First-principles data

DFT-r2SCAN run on L12 Cu3Ag finished: B0 = 142 GPa
DFT-r2SCAN run on Co7Al3 (space group C2/m) finished: B0 = 178 GPa
DFT-PBEsol run on Sr3Cu2Si3 (space group Amm2) finished: B0 = 38 GPa
DFT-r2SCAN run on Sc2Ga3 (space group Fdd2) finished: B0 = 89 GPa
r2SCAN+rVV10 run on YAgTe2 (space group P-421m) finished: B0 = 47 GPa
r2SCAN+rVV10 run on Li2Cr2(PO4)3 (space group P-1) finished: B0 = 97 GPa
DFT-r2SCAN run on Sr4Zn (space group I4/mmm) finished: B0 = 16 GPa
DFT-r2SCAN run on InGa2Te3 (space group C2/m) finished: B0 = 15 GPa